hexagonal germanium(IV) oxide, P substitutional on Ge next to a Hf substitutional on Ge (P_Ge–Hf_Ge), in its lowest form at each charge by hybrid DFT (HSE06) (remark: not checked against measurements) -> relaxation volume (charge +1, Fermi level at the valence band top) 8.7 Å³, relaxation volume (charge +1, Fermi level at the conduction band bottom) 17.7 Å³, slope of the formation energy with tensile biaxial strain in the (001) plane (charge +1, Fermi level at the valence band top) -28 meV/%, slope of the formation energy with tensile strain under uniaxial stress along [100] (charge +1, Fermi level at the valence band top, minimum over orientations) -38 meV/%, slope of the formation energy with tensile strain under uniaxial stress along [100] (charge +1, Fermi level at the valence band top, maximum over orientations) 37 meV/%
α-cristobalite SiO2(101) with 4.9 F per nm², then modified (added HF: 3.7 per nm²), recoil ejection of OSiF2(OH) from the surface, kick along the outward normal to the group OSiF2(OH) as a whole, which has 1 O-Si bond to the surface and whose O lies 2.60 Å below the highest atom, 1.63 nm² cell at 0 K, one trajectory after a recoil of 12.48 eV by r²SCAN molecular dynamics -> gain in potential energy (at 152.47 fs) 9.07 eV, gain in potential energy (at 195.97 fs) 9.09 eV, gain in potential energy (at 248.18 fs) 8.72 eV
SiCl4* dissociation into SiCl3* and Cl* on the Si-terminated (112) surface of tetragonal WSi2 with 12.1 preadsorbed O atoms per nm², 1.24 nm² cell by RPBE//rev-vdW-DF2 (remark: the barrier may be too high, as the path starts above the reactants' lowest state; the surface itself rearranges; the layer rearranges into a higher form than its reference, and a lower one may exist; may include a further rebuilding of the surface; the barrier may be too low, as DFT didn't follow the whole path) -> energy of the transition state relative to the gas-phase reactant 2.62 eV
one adsorbed Ge atom on an Mo(211) substrate by r²SCAN+rVV10 (remark: this method missed its lab check on barriers; the slab's magnetism may be an artefact) -> hopping diffusion barrier in the easiest direction 0.508 eV, hopping diffusion barrier in the second easiest direction 1.736 eV, barrier for exchange with a surface atom 1.790 eV
SiO2 on Si0.75Ge0.25(110) strained to Si, Si dangling bond (backed by three Si, a centre of the Pb family) with B in place of the Si near the interface, 0.8 Å into the Si0.75Ge0.25 from interface 2 by TASK (remark: one site in one model; shallow levels aren't counted) -> stable charge with the Fermi level at the VBM of Si0.75Ge0.25 0.00 e, stable charge with the Fermi level at the CBM of Si0.75Ge0.25 -1 e
monoclinic hafnium(IV) oxide, Zr substitutional on Hf next to a Si substitutional on Hf (Zr_Hf–Si_Hf), charge +1, spin 1/2, about C1 symmetry, nucleus: O with 3 Hf at 2.04 to 2.14 Å, 2.7 Å from the atom with the most spin by r²SCAN on HSE06 geometries (remark: in a test radical the isotropic part was over 25% off the all-electron value) -> isotropic ¹⁷O hyperfine coupling a -7.93 MHz, axial ¹⁷O hyperfine coupling b (A∥ = a + 2b) -6.73 MHz
the gas-phase insertion Ti(CH3)2Cp2 + SiH2 → Ti(SiH2CH3)(CH3)Cp2 by ωB97X-D3(BJ) -> Hirshfeld charge on the Ti in the product 0.23 e, Hirshfeld charge on the Si in the product 0.16 e
F_O in a-InGaZnO4, at an O site originally bonded to Ga at 1.89 Å, Zn at 1.95 Å, In at 2.12 Å by hybrid DFT (HSE06) (remark: a learned potential made the glass; not checked against measurements; one site in one model) -> Fermi level, counted upwards from the conduction band minimum, at which the ion takes two electrons and parts into a neutral O vacancy and a distant ion (charge +1) 0.76 eV
bare TiN(100), adsorbed product of the step ZrCp(NMe2)3 → Zr(C5H5)(NMe2)2* + NMe2*, coverage 0.86 per nm² by r²SCAN on r²SCAN+rVV10 geometries (remark: the program warned about the relaxation's electronic state; the product may have lower forms) -> work function with the adsorbate 2.49 eV
the first intermediate in the aqueous cleavage of the Si-Ge bond of SiH2-Ge on an edge of a ten-atom cage cut from silicon and capped with H, as on a (100) face, with Si elsewhere (a cluster model of SiGe) by HF, 3 further explicit waters, etchant at 1 mol/L, associative path; at this point: adduct by B3LYP-D4/C-PCM -> Si-Ge distance (bond to the leaving group) 2.573 Å, Si-F distance (new bond) 1.830 Å, angle between the new bond and the bond to the leaving group 173 degrees
hydroxylated w-ZnO(0001) with a bridging OH coverage of 5.6 nm⁻², C atom (in C3H10NOSn; bonded to 3 H and Sn) of the adsorbed product of the step O-SnMe(NMe2)2* + H2O → O-SnMe(NMe2)(OH)* + HNMe2 (earlier: SnMe(NMe2)3 binds at O-H and loses NMe2 as HNMe2), coverage 0.92 per nm² by r²SCAN ΔSCF on r²SCAN+rVV10 geometries (remark: its lab check passed, but had no case like this; the slab has an unscreened polarization field; the slab's own field lowers the top's lines by roughly 0.2 eV against the substrate's; the product may have lower forms) -> core-level C 1s binding energy (from the vacuum level of the adsorbate-free surface, calibrated to one measured line) 287.75 eV
reaction Ni(CH2CHCH2)(Cp)* → Ni(CH2CHCH)(Cp)* + H* on Ni/Si-terminated NiSi(111) precovered with 2.6 N(CH3)2 per nm², 1.16 nm² cell by rev-vdW-DF2 (remark: the layer rearranges into a higher form than its reference, and a lower one may exist; the barrier may be too low, as DFT didn't follow the whole path) -> C-H distance in the transition state (breaking bond) 1.61 Å, magnitude of the transition state's imaginary frequency (rigid slab) 701 cm-1, net Bader charge on the adsorbate in the transition state -1.00 e, zero-point correction to the forward barrier -0.17 eV